First-principles data

With a learned potential (on structures that it relaxed and DFT didn't), we obtain for orthorhombic perovskite strontium plumbate (ion: Cu, by: interstitial, directions: 1) a migration barrier for interstitial Cu along the easiest path, by a learned potential of 0.469 eV.
With r2SCAN meta-GGA, we obtain for the (1 2 0) face of magnesium mercury cadmium oxide MgHg8Cd7O16 in C2/m a surface energy of 0.4 J/m².